SiH4 adsorbed on bare RuAl(110), coverage 1.00 per nm², reacted: split into SiH2 (on Ru) and 2 × H (on Ru), 2 Si-H bonds opened by r²SCAN+rVV10 → net Bader charge on the adsorbate's original atoms -0.44 e, work function change on adsorption 0.18 eV
a-InGaZnO4 at a low density of 5.24 g/cm³, O atom (bonded to 2 In and 2 Zn at 1.92 to 2.21 Å), defect-free quenched configuration #2 by r²SCAN with semicore states (remark: such values missed their lab check; a learned potential made the glass) → quadrupole coupling C_Q of ¹⁷O -1.85 MHz
Ru self-diffusion along the Σ13 (31-40)[0001] symmetric tilt grain boundary in hcp Ru by RPBE (remark: the same calculation in r2SCAN missed its lab check; may depend on the cell's width) → migration barrier of the Ru self-interstitial (along [5-720]) 0.85 eV
single N-for-O substitution in amorphous-phase In2O3, charge +1, as N bonded to an O, with O bonded to In at 2.07 Å, and N bonded to In at 2.11 Å, In at 2.13 Å, In at 2.20 Å by DFT (r2SCAN) (remark: a learned potential made the glass; in a larger cell the conduction band may take its electrons) → O-N bond length 1.447 Å, highest harmonic wavenumber of the defect's atoms, with the host held 861 cm-1, Bader charge of that O -0.80 e, Bader charge of that N -0.82 e
formation of cyclo[C(CHCH)CCHCHCH]* and H* from cyclo[C(CHCH)CHCHCHCH]* on the Ir(211) facet by rev-vdW-DF2 → C-H distance in the transition state (breaking bond) 1.47 Å, magnitude of the transition state's imaginary frequency (rigid slab) 793 cm-1, net Bader charge on the adsorbate in the transition state -0.50 e, zero-point correction to the forward barrier -0.18 eV
Al2O3 on cation-terminated In0.5Ga0.5As(001), In atom (bonded to 3 As at 2.67 to 2.72 Å and 1 In at 3.08 Å; 2.2 Å from the defect's centre; 6.1 Å into the In0.5Ga0.5As from the interface) at an As vacancy (charge +1; 4.8 Å into the In0.5Ga0.5As from the interface) in a stack by r²SCAN ΔSCF on HSE06 geometries (remark: atoms' shifts narrowly missed their lab check; one small model of the interface; the alloy is an ordered stand-in) → core-level In 3d binding-energy shift (relative to the same atom without the defect) 0.17 eV
amorphous Al2O3 with 7.2 F per nm², Cl atom (bonded to 2 Al of the surface) of reacted HfCl4 (split into Cl3Hf (on F and O) and Cl (on Al)), coverage 0.90 per nm² by HSE06 ΔSCF on r²SCAN+rVV10 geometries (remark: not checked against measurements; one small patch, and a learned potential made the glass; the surface is metastable, as it has a lower form; other products may be lower) → core-level Cl 2p3/2 binding-energy shift (relative to Cl bonded to Hf in gaseous HfCl4) -0.35 eV
SiCl4 adsorbed on the clean GaN(10-10) surface, undissociated, 1.01 molecules/nm² by rev-vdW-DF2//r²SCAN+rVV10 (remark: not checked against measurements; at best metastable, as a reacted form is lower in r2SCAN+rVV10) → adsorption energy (negative if bound) -0.53 eV
bare Mo(110) substrate, ordered monolayer of the phosphonic acid C8H19O3P (R-PO(OH)2 → RPO3H* + ½ H2, R = octyl), 4.09 molecules per square nanometre, with 2 in the computational cell by r²SCAN+rVV10 on rev-vdW-DF2 geometries (remark: not checked against measurements) → reaction energy per molecule (from the uncoated surface and the gas, negative if favourable) -3.57 eV, work function of the uncoated surface 4.77 eV
HfO2 (hafnium(IV) oxide) (#29), H interstitial complexed with a H interstitial (H_i–H_i), energetically preferred configuration in each charge state by hybrid DFT (HSE06) (remark: not checked against measurements) → change in formation energy at a hydrostatic volume change of -1.5% (charge -2, Fermi level at the valence band top) 132 meV, change in formation energy at a hydrostatic volume change of +1.5% (charge -2, Fermi level at the valence band top) -127 meV, change in formation energy at -2% biaxial strain in the (001) plane (charge -2, Fermi level at the valence band top) -7 meV, change in formation energy at +2% biaxial strain in the (001) plane (charge -2, Fermi level at the valence band top) -126 meV, change in formation energy at -1% strain under uniaxial stress along [100] (charge -2, Fermi level at the valence band top) -74 meV, change in formation energy at +1% strain under uniaxial stress along [100] (charge -2, Fermi level at the valence band top) 62 meV
α-cristobalite SiO2(101) with 4.9 single Si-OH groups per nm², reaction O-H* + GaMe3 → O-GaMe2* + CH4 (first ligand exchange), in-plane supercell area 1.63 nm² by r²SCAN+rVV10 → Bader charge of the reacting O atom at the transition state -1.50 e, Bader charge of the reacting H atom at the transition state 0.50 e, Bader charge of the reacting Ga atom at the transition state 1.41 e, Bader charge of the reacting C atom at the transition state -0.49 e
Bi2Tl (#191), at the r2SCAN equilibrium geometry by r²SCAN + Boltzmann transport with a constant mean free path (remark: this method missed its lab check; without dispersion, so weakly bound layers or chains may lie too far apart; the lattice has imaginary phonons at 295 K in one or more functionals; a component's sign depends on the scattering that is assumed) → ordinary weak-field Hall coefficient at 295 K (negative if electron-like) (field along a) -0.894 ×10⁻¹⁰ m³/C, ordinary weak-field Hall coefficient at 295 K (negative if electron-like) (field along c) -4.41 ×10⁻¹⁰ m³/C, ordinary weak-field Hall coefficient at 295 K (negative if electron-like) (averaged over directions) -2.06 ×10⁻¹⁰ m³/C
polar o-ZrO2 co-doped on the cation sublattice with Y (6.25%) and Ta (6.25%), (001) film, equibiaxial strain 0%, one SQS realization, cell contents Zr28Y2Ta2O64 by DFT (r2SCAN) (remark: not checked against measurements) → computed band gap (counting any defect levels) 4.16 eV
reaction Pt(cyclo[CCHCHCHCH])* → Pt* + cyclo[CCHCHCHCH]* on Si-terminated PtSi(011) (axes b < a < c) by optB88-vdW//rev-vdW-DF2 (remark: this method puts whole depositions too far uphill) → reaction energy (each species adsorbed separately) 0.48 eV
gas-phase reaction SiMeCl3 + HF → SiMeFCl2 + HCl by PBE0-D3(BJ) → magnitude of the transition state's imaginary frequency 302 cm-1, F-H distance in the transition state (breaking bond) 1.048 Å, Si-Cl distance in the transition state (breaking bond) 2.408 Å, Cl-H distance in the transition state (forming bond) 1.656 Å, Si-F distance in the transition state (forming bond) 1.916 Å
aqueous cleavage of the Si-O bond of Si(OH)2-O in the ring Si(OH)2O(Si(OH)2O)3 (a cluster model of SiO2) by H3PO4, extra explicit waters: 3, etchant: 1 M, mechanism: associative by ωB97M-V/C-PCM//B3LYP-D4 (remark: this method missed its lab check) → Gibbs energy barrier at 25 °C (largest rise from the reactants or any minimum reached first) 64.3 kJ/mol, log10 of the Eyring rate per bond in s⁻¹ (25 °C, 1 mol/L of etchant) 1.5
gaseous CoCl(CO)3, name: tricarbonylchlorocobalt by B2GP-PLYP-D3(BJ)//ωB97X-D3(BJ) (remark: not checked against measurements; a ground state's spin is unsure) → vertical ionization energy 9.49 eV, adiabatic ionization energy 8.97 eV
a-InGaZnO (In:Ga:Zn = 10:1:1), In atom (bonded to 5 O; 2.59 Å from the defect) at an O vacancy (charge +2; the missing O was bonded to 4 In; nearest metals In at 2.1 Å, In at 2.4 Å, In at 2.6 Å, In at 2.6 Å and Zn at 3.4 Å) by HSE06 on r²SCAN geometries (remark: such values missed their lab check, which had only other elements; a learned potential made the glass) → quadrupole coupling C_Q of ¹¹⁵In -403 MHz
TiSi (Pnma), interstitial H, most stable site, H next to 4 Ti and 4 Si, H taken from H2 gas by RPBE on rescaled r²SCAN geometries (remark: not checked against measurements) → solution energy (without zero-point energy) 0.37 eV, solution energy (with zero-point energy from r2SCAN) 0.41 eV
H-covered Si(001)-2×1, band of the bend of H bonded to Ge and Si (mixed with the bend of GeH bonded to two Si; the lower in wavenumber of 2 such; one mode per cell) at the reacting site after the step H* + H* → H2(g) (with both atoms from the first of two neighbouring top atoms that aren't dimerised (SiH-H and GeH-H); each site atom also has an outer H), 2.4 nm² cell by r²SCAN+rVV10 (remark: not checked against measurements; this method's intensities are noisy on Si and Ge, and weak ones by twofold or more; the product may have lower forms) → infrared intensity (per cell, field normal to the surface) 0.3 km/mol
polar o-Hf0.5Zr0.5O2 co-doped on the cation sublattice with Al (6.25%) and Ta (6.25%), zero external stress, one special quasi-random Hf14Zr14Al2Ta2O64 cell, domain-wall-free switching with interchange of the spacer and polar layers by r²SCAN+rVV10 (remark: this method missed its lab check; another path to the same state is lower; real films switch at far lower fields) → intrinsic coercive field from the path's steepest slope (forward) 11.0 MV/cm, intrinsic coercive field from the path's steepest slope (backward) 9.1 MV/cm
amorphous Si3N4 with surface densities of 4.3 NH2 and 4.3 NH per nm², reaction [C5H7O2]* + WCl5 → Cl* + [C5H7O2]WCl4 at a full inhibitor layer of acetylacetone (enol) (bound by Hacac + NH2* → C5H7O2* + NH3; 3.4 per nm²), 1.16 nm² surface unit cell, gas-phase pressure of 10 Pa by transition-state theory on optB88-vdW//r²SCAN+rVV10 (remark: not checked against measurements; a higher saddle may lie on the way; from a constrained structure, not a true saddle; its edge-sharing tetrahedra may be unusually reactive; one patch of a glass that a learned potential made; the slab has a lower form; with estimated vibrations) → log10 of the net rate per site in s⁻¹, ignoring competing reactions (250 °C) -26.7, log10 of the net rate per site in s⁻¹, ignoring competing reactions (400 °C) -19.7, log10 of the net rate per site in s⁻¹, ignoring competing reactions (550 °C) -16.4
an O vacancy near the interface of amorphous SiO2 on amorphous InGaZnO4 (model 2), 2.3 Å into the amorphous InGaZnO4 from interface 1, total charge 0, reaction: the O vacancy + H2 → 2 H on its cations by r²SCAN+rVV10 (remark: one path at one site in one model; not checked against measurements) → energy of the initial state relative to the neutral site alone and H2 in the gas 0.23 eV, energy of the transition state relative to the neutral site alone and H2 in the gas 1.09 eV, energy of the final state relative to the neutral site alone and H2 in the gas -0.52 eV
polycrystalline fcc Al interconnect line with no liner, aspect ratio 2, 295 K, diffuse walls, grain length = line width by r²SCAN + a Boltzmann-Landauer line model (remark: not checked against measurements; some of the line model's inputs missed their lab checks) → resistance per length (8 nm wide trench) 925 Ω/μm, resistance per length (10 nm wide trench) 495 Ω/μm, resistance per length (15 nm wide trench) 163 Ω/μm, resistance per length (20 nm wide trench) 75.1 Ω/μm, resistance per length (50 nm wide trench) 7.31 Ω/μm